We ran r2SCAN-D4//ωB97X-D3(BJ) on the gas-phase dissociative ionization e⁻ + Pd(allyl)(OH) → Pd(OH)⁺ + allyl + 2 e⁻ (remark: not checked against measurements) and found that its thermochemical threshold energy at 0 K is 11.70 eV. When substitutional chromium in cubic diamond (carbon) (neutral defect with 2 unpaired electrons, concentration 1 × 10²⁰ cm⁻³) is calculated with PBEsol (partly with r2SCAN force constants) + T-matrix and Boltzmann transport (remark: the same calculation in r2SCAN missed its lab check; leaves out scattering by the defect's spin or reorientation; from a small supercell, whose images affect the defect strongly), the lattice thermal conductivity at 300 K (with only the defect's mass change) is 707 W/(m K) and the lattice thermal conductivity at 300 K (with only the defect's force-constant change) is 736 W/(m K). When the reaction Hf(NEtMe)4 → Hf(NEtMe)3* + NEtMe* (Hf(NEtMe)4 = tetrakis(ethylmethylamido)hafnium) at a full inhibitor layer of trimethoxy(propyl)silane (bound by Si(nPr)(OMe)3 → SiC6H15O3* + ½ H2; 1.9 per nm²) on bare ruthenium(0001) (surface cell area 1.57 nm²) is calculated with rev-vdW-DF2//r2SCAN+rVV10 (remark: not checked against measurements; the inhibitors move aside, over an unknown barrier), the transition-state energy (relative to the separated reactants) is 2.01 eV, the activation barrier (from the adsorbed state) is 2.77 eV, the shift of the transition-state energy by the inhibitor (inhibited less uninhibited surface, each at its best site) is 4.33 eV and the reaction energy (from the separated reactants to the adsorbed products) is 0.23 eV. When the MoF4(NCO) + F⁺ + 2e⁻ channel in the electron ionization of gas-phase MoF5(NCO) is calculated with r2SCAN-D4//ωB97X-D3(BJ) (remark: not checked against measurements), the thermochemical threshold energy at 0 K is 21.59 eV. When the reaction O-[C4H12NSi]* + MoOCl4 → O-MoCl4(O[C4H12NSi])* at a full inhibitor layer of bis(dimethylamino)dimethylsilane (bound by SiMe2(NMe2)2 + H* → SiC4H12N* + C2H7N; 2.1 per nm²) on amorphous SiO2 with 4.1 OH per nm² (1.45 nm² cell) is calculated with rev-vdW-DF2//r2SCAN+rVV10 (remark: not checked against measurements; one patch of a glass that a learned potential made; the slab has a lower form), the reaction energy (from the separated reactants to the adsorbed products) is 0.08 eV. We ran r2SCAN+rVV10 on one Hf atom on free-standing monolayer 1H-MoS2 with one S vacancy in the upper face (at the transition state for passing through) and found that its deformation energy of the sheet is 7.67 eV. When boron replacing one silicon atom in the outermost layer of the (210) surface of TiSi terminated by silicon and titanium (axes b < c < a) is calculated with rev-vdW-DF2, the height of B above the clean surface's top atoms is -0.39 Å, the displacement of B from the lattice site is 0.40 Å, the distance from B to the nearest Si is 2.10 Å, the distance from B to the nearest Ti is 2.28 Å, the Bader charge of B is -1.49 e and the largest displacement of a host atom is 0.23 Å. When a Ga atom (bonded to 4 O; 3.37 Å from the defect) at an O vacancy (charge +2; the missing O was bonded to 2 In and 1 Ga; nearest metals In at 2.2 Å, Ga at 2.3 Å, In at 2.6 Å, In at 3.0 Å and Ga at 3.4 Å) in amorphous oxide with a metal composition of In:Ga:Zn = 3:2:1 is calculated with r²SCAN (remark: such values missed their lab check; a learned potential made the glass), the quadrupole coupling C_Q of ⁷¹Ga is 16.0 MHz and the field-gradient asymmetry η is 0.53. We ran HSE06 on r2SCAN+rVV10 geometries on wurtzite ZnO doped with 25% Cd on the cation sites ((0001) epitaxial film, -1% biaxial strain, alloy modeled by one Zn36Cd12O48 SQS) (remark: this method missed its lab check) and found that its computed band gap (counting any defect levels) is 1.99 eV. We ran HSE on vanadium hopping between interstitial positions in silicon (path: the lowest for long-range travel, charge +2) (remark: the same calculation in r2SCAN missed its lab check) and found that its lowest principal value of the saddle's elastic dipole less the ground state's orientation average (positive if it expands the crystal) is 1.3 eV, its middle principal value of the saddle's elastic dipole less the ground state's orientation average (positive if it expands the crystal) is 5.9 eV and its highest principal value of the saddle's elastic dipole less the ground state's orientation average (positive if it expands the crystal) is 6.6 eV. When an O atom (bonded to 1 In, 1 Ga and 2 Zn; 2.90 Å from the defect) at interstitial H (charge +1; as a hydroxyl; nearest metals Zn at 2.3 Å, Zn at 2.4 Å, Zn at 2.5 Å, In at 2.5 Å and In at 2.7 Å) in amorphous InGaZnO4 (a-InGaZnO4) is calculated with HSE06 on r2SCAN geometries (remark: such values missed their lab check; a learned potential made the glass), the quadrupole coupling C_Q of ¹⁷O is -2.95 MHz. When antimony replacing boron in zinc-blende boron arsenide (defect charge +2, carrier-phonon scattering not included) is calculated with PBEsol (partly with r2SCAN force constants) + T-matrix and Boltzmann transport (remark: the same calculation in r2SCAN missed its lab check on dopants that give free carriers; from a small supercell, whose images affect the defect strongly), the threshold defect concentration (lowering the lattice thermal conductivity at 300 K by 10%) is 6.1e+17 cm⁻³ and the threshold defect concentration (lowering the lattice thermal conductivity at 300 K by 50%) is 6.8e+18 cm⁻³. We ran PBEsol on r2SCAN geometries on silver impurity atoms dissolved in dimolybdenum nitride (I41/amd, no. 141) (chemical-potential range limited by precipitation of the pure elements or by vacancies forming spontaneously, without other compounds as competing phases) (remark: not checked against measurements; the host's order may not be its lowest; the perfect host can distort, which makes this less sure; a lower, rearranged form of the interstitial may be missing; this route is in doubt) and found that its equilibrium activation energy of diffusion as an interstitial, from its most stable site (Mo-rich) is 6.62 eV and its equilibrium activation energy of diffusion as an interstitial, from its most stable site (N-rich) is 6.92 eV. When gaseous Ga3(NMe2)3H6 in the saturated vapor over solid Ga3(NMe2)3H6 (molecular solid, P21/c, 4 f.u. per primitive cell) is calculated with r2SCAN-D4//rev-vdW-DF2 (remark: the same calculation in rev-vdW-DF2 missed its lab check on differences between like compounds; melting and decomposition are ignored; this method overstates metal-organics' vapor pressures, on average over tenfold), the mole fraction (at the temperature where the vapor pressure is 1 Torr) is 1. When interstitial Ca in monoclinic ZrO2 (P21/c) (in the lowest form on its migration path) is calculated with HSE (remark: a rival form or path lies close; not checked against measurements), the relaxation volume (charge +2, Fermi level at the valence band top) is 15.4 Å³ and the relaxation volume (charge +2, Fermi level at the conduction band bottom) is 14.2 Å³. When SO2 adsorbed on the clean C54 TiSi2(001) surface (intact molecule, surface coverage 0.64 nm^-2) is calculated with rev-vdW-DF2 (remark: not checked against measurements; the thin slab distorts; the surface is metastable, as it has a lower form; at best metastable, as a reacted form is lower in r2SCAN+rVV10), the adsorption energy (negative if bound) is -3.23 eV. We ran PBE0-D3(BJ)//ωB97X-D3(BJ) on the gas-phase dissociative ionization e⁻ + Mo(PMe3) → Mo⁺ + PMe3 + 2 e⁻ (remark: not checked against measurements; a ground state's spin is unsure) and found that its thermochemical threshold energy at 0 K is 7.70 eV. We ran GGA-PBEsol on La on Si's site in a stack of amorphous SiO2 between W(110) electrodes with 1.8 more O per nm² (3.0 Å from the electrode's outer plane at interface 1, at a site bonded to 4 O, 8.8×10¹³ per cm²) (remark: one site in one model; the defect moves or rebonds away from this site; includes another atom's leaving its site; not checked against measurements) and found that its formation energy at the electrode's Fermi level (against double hcp La and Si) is -3.22 eV. We ran PBEsol ΔSCF on HSE06 geometries on an N atom (bonded to 3 Si at 1.73 to 1.77 Å; 4.1 Å into the amorphous Si4O5N2 from the interface) in a stack of Si4O5N2 layer on the (001) surface of silicon (remark: atoms' shifts narrowly missed their lab check; one small model of the interface) and found that its core-level N 1s binding-energy shift (relative to the mean line inside the amorphous Si4O5N2) is 0.30 eV, its initial-state part of the N 1s shift (relative to the mean line inside the amorphous Si4O5N2) is 0.43 eV and its final-state (screening) part of the N 1s shift (relative to the mean line inside the amorphous Si4O5N2) is -0.13 eV. We ran r2SCAN+rVV10 on wurtzite-type GaN with magnesium substituted on 25% and silicon on 25% of the cation sites (σ = 0, Ga24Mg12Si12N48 SQS (one configuration), homogeneous P reversal, wurtzite → h-BN-like → inverted wurtzite) (remark: not checked against measurements) and found that its switching barrier is 405.6 meV per formula unit, its energy of the reversed state relative to the start, with the dopants left in place is 19.0 meV per formula unit and its spontaneous polarization (half the charge switched along c) is 133.7 μC/cm². We ran DD-r2SCAN on a hydrogen–phosphorus defect pair (H_i–P_Si) in β-silicon nitride (lowest formation energy configuration for each q) (remark: not checked against measurements) and found that its lowest principal value of the elastic dipole (positive if it expands the crystal) (charge 0) is -6.6 eV, its middle principal value of the elastic dipole (positive if it expands the crystal) (charge 0) is 6.5 eV and its highest principal value of the elastic dipole (positive if it expands the crystal) (charge 0) is 10.8 eV. We ran r²SCAN on a Zn atom (neighbours O at 2.06, 2.10, 2.12 and 2.41 Å; H at 1.55 Å; nearest metal In at 2.88 Å; 1.55 Å from the defect) at interstitial H (charge -1; as H on metal; nearest metals Zn at 1.5 Å, Ga at 2.1 Å, In at 3.3 Å, Zn at 3.4 Å and Ga at 3.5 Å) in amorphous oxide with a metal composition of In:Ga:Zn = 1:2:1 (remark: not checked against measurements; a learned potential made the glass; usually not the lowest form at this charge; includes a lasting rearrangement of the glass; without the cell's charged background, about 0.2 eV higher per unit of positive charge; with the core hole its sign may differ) and found that its initial-state Zn 1s binding-energy shift (relative to its element's mean in the defect-free film) is 0.47 eV and its initial-state Zn 1s binding-energy shift (relative to the same atom without the defect) is 0.31 eV. We ran rev-vdW-DF2 on SiH3OC(CH3)(CHC(CH3)(O)) adsorbed on Co/Si-terminated CoSi(100) (remark: this method missed its lab check; a lower, chelated state may have been missed) and found that its adsorption energy (negative if bound) is -2.90 eV and its formation energy (against CH4(g), H2O(g), SiH4(g) and H2(g)) is 2.24 eV. When butanethiol adsorbed on bare TiN(100) (1.16 nm² cell) is calculated with RPBE//r2SCAN+rVV10 (remark: not checked against measurements), the molecular adsorption energy (negative if bound) is 0.18 eV. We ran r²SCAN on rock-salt tin monophosphide (Fm-3m, no. 225) (r2SCAN lattice parameters and atomic positions) and found that its mean Fermi velocity is 14.5 ×10⁵ m/s. When a random distribution of Si on the Hf sublattice of dihafnium silicide (I4/mcm, no. 140) (9% of Hf sites, equivalent to 6.2 per 100 total lattice sites) is calculated with GGA-PBEsol, the root-mean-square displacement of the atoms from their lattice sites is 0.12 Å and the largest principal strain against the perfect crystal at equal volume (in any cell, uncertain by up to 2 points) is 0.5 %. When Pca2₁ ZrO2 with 3.12% Sr on cation sites, compensated by vacancies on 1.56% of O sites ((111) epitaxial film, -1% biaxial strain, alloy modeled by one Zr31SrO63 SQS) is calculated with r²SCAN (remark: not checked against measurements), the mean static permittivity (at fixed strain) is 25.3, the static permittivity normal to the film (at fixed strain) is 26.5, the mean optical permittivity is 4.97, the static permittivity along the long axis a (at fixed strain) is 21.6, the static permittivity along b (at fixed strain) is 26.3 and the static permittivity along the polar axis c (at fixed strain) is 27.9. We ran r2SCAN-D4//ωB97X-D3(BJ) on gaseous Ti(NH2)2(NMe2)⁻ (singlet, anion of: diamido(dimethylamido)titanium) (remark: a ground state's spin is unsure; the ion is at best metastable) and found that its electronic energy of the triplet relative to the singlet is 0.06 eV. We ran rev-vdW-DF2 on Hf(NH2)(HI)I2 on Hf/N-terminated HfN(100) (remark: this method missed its lab check; the program warned about an electronic state) and found that its formation energy (against Hf(s), HI(g), NH3(g) and H2(g)) is -6.90 eV. When the aqueous cleavage of the Ge-Ge bond of GeH(GeH3)(OH)-GeH3 (a cluster model of germanium) by HF (3 further explicit waters, etchant at 1 mol/L, direct path with no adduct) is calculated with PBE0-D3(BJ)/SMD//B3LYP-D4 (remark: this method missed its lab check), the Gibbs energy of the reactant complex relative to the separated reactants (25 °C) is 14.1 kJ/mol, the Gibbs energy of the transition state relative to the separated reactants (Ge-F forms, Ge-Ge breaks and 2 H transfers, 25 °C) is 135.8 kJ/mol and the Gibbs energy of the product complex relative to the separated reactants (25 °C) is 19.1 kJ/mol. We ran r2SCAN-D4/SMD//B3LYP-D4 on the breaking of the Ge-O bond in Ge(OH)3-OH with HF2⁻ as the aqueous etching species (associative pathway, 3 additional explicit waters, etchant concentration 1 mol/L) (remark: this method missed its lab check) and found that its Gibbs energy of the reactant complex relative to the separated reactants (25 °C) is 1.2 kJ/mol, its Gibbs energy of the first transition state relative to the separated reactants (Ge-F forms, 25 °C) is 22.9 kJ/mol, its Gibbs energy of the first intermediate relative to the separated reactants (adduct, 25 °C) is 1.3 kJ/mol, its Gibbs energy of the second transition state relative to the separated reactants (2 H transfers, 25 °C) is 4.8 kJ/mol, its Gibbs energy of the second intermediate relative to the separated reactants (adduct, 25 °C) is 1.5 kJ/mol and its Gibbs energy of the third transition state relative to the separated reactants (Ge-O breaks, 25 °C) is 15.1 kJ/mol. We ran rev-vdW-DF2 on MoO2F2 adsorbed on Mo(110) precovered with 23.2 B per nm² (1.12 nm² cell) (remark: this method missed its lab check on clean surfaces) and found that its adsorption energy (negative if bound) is -0.38 eV.